DFT results

Compound	Case	Method	Remark	Stiffness tensor element c$_{44}$ [GPa]	Stiffness tensor element c$_{55}$ [GPa]	Stiffness tensor element c$_{66}$ [GPa]
polar orthorhombic (Pca21) HfO2 with Y on 12.5% of the cation sites and Ta on 12.5% of the cation sites	stress-free, one quasi-random Hf24Y4Ta4O64 cell, single domain, axis 1 the long one and 3 along the polarization as counted from fluorite	PBEsol	not checked against measurements	86	84	125
polar orthorhombic (Pca21) HfO$_2$	(101) film with ε$_{xx}$ = ε$_{yy}$ = -3% in the film plane, monodomain, index 1 for the long axis, index 3 for the polarization direction relative to fluorite	PBEsol	not checked against measurements	99	102	150
polar o-ZrO$_2$ with 6.25% of the cations replaced by In and 1.56% of the O sites left vacant as compensation	one Zr$_{30}$In$_2$O$_{63}$ quasi-random supercell as a single-domain (001) film, equibiaxial strain of -2%, Voigt axes set with 1 on the long axis and 3 on the polarization vector counted from the fluorite structure	LDA	not checked against measurements	82	91	129
polar orthorhombic (Pca21) Hf0.5Zr0.5O2 with Ge on 6.25% of the cation sites and uncompensated vacancies on 1.56% of the O sites	stress-free, one quasi-random Hf15Zr15Ge2O63 cell, single domain, axis 1 the long one and 3 along the polarization as counted from fluorite	PBEsol	not checked against measurements	75	74	108
polar o-Hf$_{0.75}$Zr$_{0.25}$O$_2$ with 6.25% of the cations replaced by La and 1.56% of the O sites left vacant as compensation	at zero stress, single quasirandom Hf$_{23}$Zr$_7$La$_2$O$_{63}$ supercell without domain walls, tensor axes: 1 long axis, 3 along P (P = 0 in fluorite)	r2SCAN	not checked against measurements	88	78	112
polar o-HfO$_2$ with 3.12% of the cations replaced by Sr and 1.56% of the O sites left vacant as compensation	one Hf$_{31}$SrO$_{63}$ quasi-random supercell as a single-domain (111) film, equibiaxial strain of 0%, Voigt axes set with 1 on the long axis and 3 on the polarization vector counted from the fluorite structure	LDA	not checked against measurements	92	93	129
HfO$_2$ in the polar orthorhombic Pca2_1 structure with La replacing 6.25% and Ce replacing 3.12% of the cations, charge-balanced by vacancies on 1.56% of the O sites	at zero stress, single quasirandom Hf$_{29}$La$_2$CeO$_{63}$ supercell without domain walls, tensor axes: 1 long axis, 3 along P (P = 0 in fluorite)	PBEsol	not checked against measurements	83	75	110
polar orthorhombic (Pca21) Hf0.5Zr0.5O2 with Fe on 12.5% of the cation sites and compensating vacancies on 3.12% of the O sites	stress-free, one quasi-random Hf14Zr14Fe4O62 cell, single domain, axis 1 the long one and 3 along the polarization as counted from fluorite	PBEsol	not checked against measurements	68	50	83
polar o-phase of ZrO$_2$ (Pca2_1) with Ge substituting 3.12% of the cations and 3.12% of the O sites left vacant without charge compensation	at zero stress, single quasirandom Zr$_{31}$GeO$_{62}$ supercell without domain walls, tensor axes: 1 long axis, 3 along P (P = 0 in fluorite)	r2SCAN	not checked against measurements	80	76	106
polar orthorhombic (Pca21) Hf0.5Zr0.5O2 with Ba on 3.12% of the cation sites and compensating vacancies on 1.56% of the O sites	(111) film at +3% biaxial strain, one quasi-random Zr16Hf15BaO63 cell, single domain, axis 1 the long one and 3 along the polarization as counted from fluorite	PBEsol	not checked against measurements	69	40	80
polar o-HfO$_2$ with 3.12% of the cations replaced by Ca and 1.56% of the O sites left vacant as compensation	one Hf$_{31}$CaO$_{63}$ quasi-random supercell as a single-domain (001) film, equibiaxial strain of -1%, Voigt axes set with 1 on the long axis and 3 on the polarization vector counted from the fluorite structure	r2SCAN	not checked against measurements	94	92	133
polar Pca2₁ phase of Hf$_{0.5}$Zr$_{0.5}$O$_2$ with 6.25 cat.% Ce	one Hf$_{15}$Zr$_{15}$Ce$_2$O$_{64}$ quasi-random supercell as a single-domain (111) film, equibiaxial strain of -2%, Voigt axes set with 1 on the long axis and 3 on the polarization vector counted from the fluorite structure	r2SCAN	not checked against measurements	90	90	129
polar Pca2₁ phase of Hf$_{0.5}$Zr$_{0.5}$O$_2$ with 12.5 cat.% Sn	at zero stress, single quasirandom Hf$_{14}$Zr$_{14}$Sn$_4$O$_{64}$ supercell without domain walls, tensor axes: 1 long axis, 3 along P (P = 0 in fluorite)	r2SCAN	not checked against measurements	88	69	118
polar orthorhombic (Pca21) ZrO2 with La on 12.5% of the cation sites and compensating vacancies on 3.12% of the O sites	(001) film at +2% biaxial strain, one quasi-random Zr28La4O62 cell, single domain, axis 1 the long one and 3 along the polarization as counted from fluorite	LDA	not checked against measurements; the polar phase is strongly distorted	62	49	66
polar o-Hf$_{0.5}$Zr$_{0.5}$O$_2$ with 3.12% of the cations replaced by Cd and 1.56% of the O sites left vacant as compensation	at zero stress, single quasirandom Zr$_{16}$Hf$_{15}$CdO$_{63}$ supercell without domain walls, tensor axes: 1 long axis, 3 along P (P = 0 in fluorite)	r2SCAN+rVV10	not checked against measurements	86	86	122
polar o-ZrO$_2$ with 3.12% of the cations replaced by Mg and 1.56% of the O sites left vacant as compensation	one Zr$_{31}$MgO$_{63}$ quasi-random supercell as a single-domain (111) film, equibiaxial strain of -1%, Voigt axes set with 1 on the long axis and 3 on the polarization vector counted from the fluorite structure	PBEsol	not checked against measurements	78	80	114